We ran DFT (PBEsol) on the (010) surface of AgCoF4 [Cmmm] (3.6 Å film) (remark: not the ground state) and found that its theoretical band gap is 0.0 eV.
We ran vdW-DF-C09 on Al3In3Ti2 [No. 47] and found that its theoretical band gap is 0.0 eV.